α-cristobalite SiO2(101) with single silanols (one OH per surface Si) at 4.9 per nm², reaction O-Fe(iPr-amd)* + H2S → O-Fe(SH)* + HiPr-amd (co-reactant's ligand exchange; following O-H* + Fe(iPr-amd)2 → O-Fe(iPr-amd)* + HiPr-amd; the grafted Fe is bonded to one O and one OH of the surface; iPr-amd = N,N'-diisopropylacetamidinato), 1.63 nm² cell by RPBE//r2SCAN+rVV10 (remark: r2SCAN+rVV10 missed its lab check on barriers) -> activation barrier (from the adsorbed state) 0.23 eV, transition-state energy (relative to the separated reactants) 0.04 eV, reverse barrier (from the adsorbed products) 1.13 eV, overall barrier (largest rise from any state to a later one, desorption included) 0.48 eV